{"compound": "two-atom system of uncharged Li and S in free space", "system": "pair energy minus the sum of the isolated-atom energies, lowest state found", "method": "scalar-relativistic CCSD(T)", "remark": "not checked against measurements", "V(r = 0.3 Å) [eV]": 569.7, "V(r = 0.35 Å) [eV]": 409.4, "V(r = 0.4 Å) [eV]": 297.1, "V(r = 0.45 Å) [eV]": 217.7, "V(r = 0.5 Å) [eV]": 161.4, "V(r = 0.6 Å) [eV]": 92.20}
{"compound": "the reaction cyclo[C(C)CCHC(CC)CHCH]* → CCHC(CC)CHCHCC* on Ru(0001) precovered with 9.8 O per nm²", "system": "1.02 nm² cell", "method": "optB88-vdW//rev-vdW-DF2", "remark": "the same calculation in rev-vdW-DF2 missed its lab check on clean surfaces' barriers; the layer rearranges into a higher form than its reference, and a lower one may exist; an adsorbed state may be short-lived", "reverse activation barrier from the adsorbed product [eV]": 0.78}
{"compound": "amorphous multicomponent oxide with In, Ga and Zn cations in a mole ratio of 1:2:1", "system": "In atom (with a share of the trapped electrons; neighbours O at 2.12, 2.15, 2.19 and 2.29 Å; nearest metal Ga at 2.53 Å; 1.76 Å from the defect) at an O vacancy holding one H (charge -1; as H on metal; the missing O was bonded to 1 In, 2 Ga and 1 Zn; nearest metals Ga at 1.6 Å, In at 1.8 Å, Ga at 2.1 Å, Zn at 2.6 Å and Zn at 3.6 Å)", "method": "r²SCAN", "remark": "a learned potential made the glass; metals trap two of the electrons, and in HSE06 such forms are almost never as stable as charge +1", "additional s electron count in the atom's sphere compared with its defect-free value": 0.10}
{"compound": "Cu(CH3C(O)CHC(CH2)O)(P(CH3)3) adsorbed on Cu(111)", "method": "RPBE//rev-vdW-DF2", "remark": "the same calculation in rev-vdW-DF2 missed its lab check", "ΔEf (vs. Cu(s), CH₄(g), H₂O(g), PH₃(g), H₂(g)) [eV]": 9.14}
{"compound": "solid Sn(C7H15N2O)2 (C7H15N2O has SMILES CN(C)C([O-])=NC(C)(C)C)", "system": "molecular crystal, space group P-1, 2 formula units per primitive cell", "method": "rev-vdW-DF2", "remark": "this method missed its lab check on differences between like compounds", "change in zero-point vibrational energy (ZPVE) upon sublimation [kJ/mol]": -4.3}
{"compound": "CH₂CCH* → CHCCH* + H* on Mo(321)", "method": "harmonic transition-state theory on RPBE//rev-vdW-DF2", "log₁₀ of the forward rate constant kf (s⁻¹) at 200 °C": 8.3, "log₁₀ of the forward rate constant kf (s⁻¹) at 300 °C": 9.1, "log₁₀ of the forward rate constant kf (s⁻¹) at 400 °C": 9.7, "log₁₀(k_−1/s⁻¹), reverse step, per site with θ = 1 for each reacting adsorbate, T = 300 °C": 4.4}
{"compound": "diamond cubic Si", "space_group": "Fd3̄m, #227", "system": "Zn(Si), charge 0, spin 1, about C3v symmetry, nucleus: Si with 4 Si at 2.34 to 2.36 Å, 3.81 Å from the atom with the most spin, mean of 3 alike", "method": "DD-PBE0 on HSE06 geometries", "remark": "the ground state is unsure; sensitive to the k-mesh", "N↑ − N↓ in the atom's Voronoi cell [electrons]": 0.017}
{"compound": "the gas-phase dissociative electron attachment e⁻ + Si(SiH3)2 → Si(SiH3) + SiH3⁻", "method": "CCSD(T)//ωB97X-D3(BJ)", "remark": "not checked against measurements", "reaction threshold energy from thermochemistry at 0 K [eV]": 1.28}
{"compound": "a-Si₂N₂O with NH₂, OH and NH surface densities of 1.7, 3.4 and 3.4 nm⁻²", "system": "reaction O-H* + Ge2H6 → O-GeH2(GeH3)* + H2, slab cell with a surface area of 1.18 nm²", "method": "rev-vdW-DF2//r2SCAN+rVV10", "remark": "r2SCAN+rVV10 missed its lab check on barriers; its edge-sharing tetrahedra may be unusually reactive; one patch of a glass that a learned potential made; the slab has a lower form", "transition-state energy relative to the adsorbed state [eV]": 1.63, "TS energy relative to separated reactants [eV]": 1.22}
{"compound": "gas-phase formation of the bare Al⁺ ion via e⁻ + Al(AsH₃) → Al⁺ + AsH₃ + 2e⁻", "method": "PBE0-D3(BJ)//ωB97X-D3(BJ)", "remark": "not checked against measurements", "reaction threshold energy from thermochemistry at 0 K [eV]": 6.43}
{"compound": "the reaction HCO* → CO* + H* on N-terminated ε-TaN(10-11)", "method": "RPBE//rev-vdW-DF2", "remark": "not checked against measurements", "reaction energy for separately adsorbed reactants and products [eV]": 0.52}
{"compound": "HexSH adsorbed on Si0.5Ge0.5(100)-(2×1), with one H on each dimer atom", "system": "coverage 0.82 per nm², intact", "method": "r2SCAN+rVV10", "remark": "not checked against measurements; one random arrangement of the alloy", "adsorption energy E_ads (negative = exothermic) [eV]": -0.51}
{"compound": "cubic diamond (C)", "system": "Se(C)", "method": "HSE06", "dNN(Se–C) at q = +2 [Å]": 1.77, "Δr(Se) from the lattice site, q = +2 [Å]": 0.00, "dNN(Se–C) at q = +1 [Å]": 1.78, "Δr(Se) from the lattice site, q = +1 [Å]": 0.12, "dNN(Se–C) at q = 0 [Å]": 1.81, "Δr(Se) from the lattice site, q = 0 [Å]": 0.22}
{"compound": "an adlayer of atomic F on Co/Si-terminated CoSi2(110)", "system": "1.21 nm² cell", "method": "optB88-vdW//rev-vdW-DF2", "remark": "not checked against measurements; the surface itself rearranges", "E_f per adsorbate at 9.9 nm⁻² (average, referenced to F₂(g)) [eV]": -3.84, "E_f per adsorbate at 13.2 nm⁻² (average, referenced to F₂(g)) [eV]": -3.76}
{"compound": "hydroxylated β-Ga₂O₃(010) surface with 5.8 terminal and 5.8 bridging OH groups per nm²", "system": "band of the Ga-O stretch of OH bonded to Ga (mixed with the antisymmetric Ga-O stretch of OH bonded to two Ga; the 2nd highest in wavenumber of 3 such; 2 modes per cell), A_cell = 1.4 nm²", "method": "rev-vdW-DF2", "d_avg of the bonds involved in the stretching mode [Å]": 1.888}
{"compound": "Hg", "space_group": "P6/mmm, #191", "system": "r2SCAN-relaxed structure", "method": "r2SCAN + Boltzmann transport with a constant mean free path", "remark": "not checked against measurements; the lattice has imaginary phonons at 295 K in one or more functionals", "[ρ(B) − ρ(0)]/ρ(0) (orbital, B ⊥ J, mean of three axes, Bλ = 100 T nm) [%]": 1.0, "[ρ(B) − ρ(0)]/ρ(0) (orbital, B ⊥ J, mean of three axes, Bλ = 1000 T nm) [%]": 44, "ordinary (orbital) longitudinal magnetoresistance averaged over three axes at a field–mean-free-path product of 100 T nm [%]": 0.17, "ordinary (orbital) longitudinal magnetoresistance averaged over three axes at a field–mean-free-path product of 1000 T nm [%]": 5.1}